| Formula | Symmetry | Method | Remark | Bulk over shear modulus | Longitudinal sound speed [km/s] | Transverse sound speed [km/s] | Mean sound speed [km/s] | Debye temperature [K] | Minimum lattice thermal conductivity [W/(m K)] |
|---|---|---|---|---|---|---|---|---|---|
| Zr₄Ni₃Rh intermetallic | Pmm2 | r²SCAN | metallic, and in good metals electrons carry most of the heat | 4.54 | 4.99 | 2.06 | 2.33 | 270 | 0.77 |